First-principles data

| formula | case | functional | remark | electron affinity (from the bulk band edge, face with the higher vacuum level) [eV] | electron affinity (from the bulk band edge, face with the lower vacuum level) [eV] |
|---|---|---|---|---|---|
| a free-standing (011) film of 5 cation layers cut from monoclinic (P21/c) ZrO2 | bare | r2SCAN+rVV10 | not checked against measurements; the k-mesh can miss a band edge | 2.57 | 2.19 |